Computed values

Calculations on the gas-phase reaction Mo(cyclo[CH2CHCHCHCHCHCH])(CO)2 + Si(OH)(CH3)(OSiH3)2 → MoH(cyclo[CH2CHCHCHCHCHCH])(OSi(CH3)(OSiH3)2)(CO)2 (second reactant: a molecular model of a silanol beside a methyl; surface modeled: a low-k organosilicate) with transition-state theory with Eckart tunneling on PW6B95-D3(BJ)//ωB97X-D3(BJ) (remark: not checked against measurements) yield a log₁₀[k∞(100 °C)/(cm³ molec⁻¹ s⁻¹)] of -17.0, a log₁₀[k∞(200 °C)/(cm³ molec⁻¹ s⁻¹)] of -17.0, a log₁₀[k∞(300 °C)/(cm³ molec⁻¹ s⁻¹)] of -17.0 and a log₁₀[k∞(400 °C)/(cm³ molec⁻¹ s⁻¹)] of -16.9.

With transition-state theory with Eckart tunneling on PBE0-D3(BJ)//ωB97X-D3(BJ), we obtain for the gas-phase conversion of TaCl5 to Ta(PH2)Cl4 via protonolysis by PH3 with release of HCl (remark: the same calculation in ωB97M-V missed its lab check on rates) a log₁₀[k∞(100 °C)/(cm³ molec⁻¹ s⁻¹)] of -24.4, a log₁₀[k∞(200 °C)/(cm³ molec⁻¹ s⁻¹)] of -22.1, a log₁₀[k∞(300 °C)/(cm³ molec⁻¹ s⁻¹)] of -20.5 and a log₁₀[k∞(400 °C)/(cm³ molec⁻¹ s⁻¹)] of -19.3.

Calculations on the gas-phase protolysis Ta(N(CH3)2)5 + CH3OH → Ta(N(CH3)2)4(CH3O) + HN(CH3)2 with transition-state theory with Eckart tunneling on PBE0-D3(BJ)//ωB97X-D3(BJ) (remark: the same calculation in ωB97M-V missed its lab check on rates; overstated, as the saddle lies below the reactants) yield a log₁₀[k∞(100 °C)/(cm³ molec⁻¹ s⁻¹)] of -14.2, a log₁₀[k∞(200 °C)/(cm³ molec⁻¹ s⁻¹)] of -14.5, a log₁₀[k∞(300 °C)/(cm³ molec⁻¹ s⁻¹)] of -14.6 and a log₁₀[k∞(400 °C)/(cm³ molec⁻¹ s⁻¹)] of -14.7.

Calculations on the gas-phase conversion of Mo(OH)3F3 to Mo(OH)4F2 via protonolysis by H2O with release of HF with transition-state theory with Eckart tunneling on PBE0-D3(BJ)//ωB97X-D3(BJ) (remark: the same calculation in ωB97M-V missed its lab check on rates) yield a log₁₀[k∞(100 °C)/(cm³ molec⁻¹ s⁻¹)] of -20.6, a log₁₀[k∞(200 °C)/(cm³ molec⁻¹ s⁻¹)] of -19.2, a log₁₀[k∞(300 °C)/(cm³ molec⁻¹ s⁻¹)] of -18.3 and a log₁₀[k∞(400 °C)/(cm³ molec⁻¹ s⁻¹)] of -17.7.

With transition-state theory with Eckart tunneling on PBE0-D3(BJ)//ωB97X-D3(BJ), we obtain for Ir(Me-amd)(CO)2 + OH → Ir(CH3NC(CH2)NCH3)(CO)2 + H2O in the gas phase (Me-amd: N,N'-dimethylacetamidinate) (remark: not checked against measurements; overstated, as the saddle lies below the reactants) a log₁₀[k∞(100 °C)/(cm³ molec⁻¹ s⁻¹)] of -12.4, a log₁₀[k∞(200 °C)/(cm³ molec⁻¹ s⁻¹)] of -12.8, a log₁₀[k∞(300 °C)/(cm³ molec⁻¹ s⁻¹)] of -13.1 and a log₁₀[k∞(400 °C)/(cm³ molec⁻¹ s⁻¹)] of -13.2.

Calculations on the gas-phase conversion of BBrI2 to BI3 via protonolysis by HI with release of HBr with transition-state theory with Eckart tunneling on ωB97M-V//ωB97X-D3(BJ) (remark: this method missed its lab check on rates) yield a log₁₀[k∞(100 °C)/(cm³ molec⁻¹ s⁻¹)] of -27.0, a log₁₀[k∞(200 °C)/(cm³ molec⁻¹ s⁻¹)] of -24.2, a log₁₀[k∞(300 °C)/(cm³ molec⁻¹ s⁻¹)] of -22.3 and a log₁₀[k∞(400 °C)/(cm³ molec⁻¹ s⁻¹)] of -21.0.

With transition-state theory with Eckart tunneling on PBE0-D3(BJ)//ωB97X-D3(BJ), we obtain for the oxidative addition reaction PtCl2(CO)2 + SiHCl3 → PtH(SiCl3)Cl2(CO)2 in the gas phase (remark: the same calculation in ωB97M-V missed its lab check on rates; may be far slower at low pressure) a log₁₀[k∞(100 °C)/(cm³ molec⁻¹ s⁻¹)] of -30.0, a log₁₀[k∞(200 °C)/(cm³ molec⁻¹ s⁻¹)] of -26.8, a log₁₀[k∞(300 °C)/(cm³ molec⁻¹ s⁻¹)] of -24.7 and a log₁₀[k∞(400 °C)/(cm³ molec⁻¹ s⁻¹)] of -23.2.

Calculations on the gas-phase protolysis Pt(CH3)3Cp + CH3OH → Pt(CH3O)(CH3)3 + CpH with transition-state theory with Eckart tunneling on PW6B95-D3(BJ)//ωB97X-D3(BJ) (remark: the same calculation in ωB97M-V missed its lab check on rates) yield a log₁₀[k∞(100 °C)/(cm³ molec⁻¹ s⁻¹)] of -29.3, a log₁₀[k∞(200 °C)/(cm³ molec⁻¹ s⁻¹)] of -26.0, a log₁₀[k∞(300 °C)/(cm³ molec⁻¹ s⁻¹)] of -24.1 and a log₁₀[k∞(400 °C)/(cm³ molec⁻¹ s⁻¹)] of -22.7.

Calculations on the gas-phase ligand-exchange reaction ScBr3 + SiF4 → ScBr2F + SiBrF3 with transition-state theory with Eckart tunneling on CCSD(T)//ωB97X-D3(BJ) (remark: not checked against measurements; part of the path wasn't followed, so the barrier may be higher; its basis overbinds saddles with such heavy atoms, so the barrier is probably too low) yield a log₁₀[k∞(100 °C)/(cm³ molec⁻¹ s⁻¹)] of -17.0, a log₁₀[k∞(200 °C)/(cm³ molec⁻¹ s⁻¹)] of -16.4, a log₁₀[k∞(300 °C)/(cm³ molec⁻¹ s⁻¹)] of -16.0 and a log₁₀[k∞(400 °C)/(cm³ molec⁻¹ s⁻¹)] of -15.7.

Calculations on the abstraction reaction Si(CH3)4 + CF3 → Si(CH2)(CH3)3 + CHF3 in the gas phase with transition-state theory with Eckart tunneling on r2SCAN-D4//ωB97X-D3(BJ) yield a log₁₀[k∞(100 °C)/(cm³ molec⁻¹ s⁻¹)] of -15.3, a log₁₀[k∞(200 °C)/(cm³ molec⁻¹ s⁻¹)] of -15.0, a log₁₀[k∞(300 °C)/(cm³ molec⁻¹ s⁻¹)] of -14.7 and a log₁₀[k∞(400 °C)/(cm³ molec⁻¹ s⁻¹)] of -14.4.

With transition-state theory with Eckart tunneling on PBE0-D3(BJ)//ωB97X-D3(BJ), we obtain for the gas-phase ligand-exchange reaction GeH3CH3 + Al(CH3)3 → GeH2(CH3)2 + AlH(CH3)2 (remark: not checked against measurements) a log₁₀[k∞(100 °C)/(cm³ molec⁻¹ s⁻¹)] of -27.9, a log₁₀[k∞(200 °C)/(cm³ molec⁻¹ s⁻¹)] of -25.1, a log₁₀[k∞(300 °C)/(cm³ molec⁻¹ s⁻¹)] of -23.2 and a log₁₀[k∞(400 °C)/(cm³ molec⁻¹ s⁻¹)] of -21.8.

With transition-state theory with Eckart tunneling on ωB97M-V//ωB97X-D3(BJ), we obtain for the gas-phase protolysis TaI5 + PH3 → Ta(PH2)I4 + HI (remark: this method missed its lab check on rates) a log₁₀[k∞(100 °C)/(cm³ molec⁻¹ s⁻¹)] of -23.9, a log₁₀[k∞(200 °C)/(cm³ molec⁻¹ s⁻¹)] of -21.7, a log₁₀[k∞(300 °C)/(cm³ molec⁻¹ s⁻¹)] of -20.2 and a log₁₀[k∞(400 °C)/(cm³ molec⁻¹ s⁻¹)] of -19.1.

Calculations on the abstraction reaction ReCl5 + CH3 → ReCl4 + CH3Cl in the gas phase with transition-state theory with Eckart tunneling on PBE0-D3(BJ)//ωB97X-D3(BJ) (remark: not checked against measurements; strong spin-orbit coupling is left out) yield a log₁₀[k∞(100 °C)/(cm³ molec⁻¹ s⁻¹)] of -11.5, a log₁₀[k∞(200 °C)/(cm³ molec⁻¹ s⁻¹)] of -11.5, a log₁₀[k∞(300 °C)/(cm³ molec⁻¹ s⁻¹)] of -11.6 and a log₁₀[k∞(400 °C)/(cm³ molec⁻¹ s⁻¹)] of -11.6.

Calculations on the gas-phase protolysis Sc(Me-amd)Cp2 + N2H4 → Sc(Me-amd)(NH2NH)Cp + CpH (Me-amd: N,N'-dimethylacetamidinate) with transition-state theory with Eckart tunneling on PBE0-D3(BJ)//ωB97X-D3(BJ) (remark: the same calculation in ωB97M-V missed its lab check on rates) yield a log₁₀[k∞(100 °C)/(cm³ molec⁻¹ s⁻¹)] of -27.5, a log₁₀[k∞(200 °C)/(cm³ molec⁻¹ s⁻¹)] of -25.0, a log₁₀[k∞(300 °C)/(cm³ molec⁻¹ s⁻¹)] of -23.3 and a log₁₀[k∞(400 °C)/(cm³ molec⁻¹ s⁻¹)] of -22.0.

With transition-state theory with Eckart tunneling on r2SCAN-D4//ωB97X-D3(BJ), we obtain for the gas-phase addition Mo((CH3)3CN)2Cl2 + H2O → Mo((CH3)3CNH)((CH3)3CN)(OH)Cl2 (remark: not checked against measurements; may be far slower at low pressure) a log₁₀[k∞(100 °C)/(cm³ molec⁻¹ s⁻¹)] of -18.9, a log₁₀[k∞(200 °C)/(cm³ molec⁻¹ s⁻¹)] of -18.0, a log₁₀[k∞(300 °C)/(cm³ molec⁻¹ s⁻¹)] of -17.3 and a log₁₀[k∞(400 °C)/(cm³ molec⁻¹ s⁻¹)] of -16.8.

With transition-state theory with Eckart tunneling on PBE0-D3(BJ)//ωB97X-D3(BJ), we obtain for the gas-phase protolysis Sn(CH3)4 + PH3 → Sn(CH3)3(PH2) + CH4 (remark: the same calculation in ωB97M-V missed its lab check on rates) a log₁₀[k∞(100 °C)/(cm³ molec⁻¹ s⁻¹)] of -41.7, a log₁₀[k∞(200 °C)/(cm³ molec⁻¹ s⁻¹)] of -35.7, a log₁₀[k∞(300 °C)/(cm³ molec⁻¹ s⁻¹)] of -31.7 and a log₁₀[k∞(400 °C)/(cm³ molec⁻¹ s⁻¹)] of -28.8.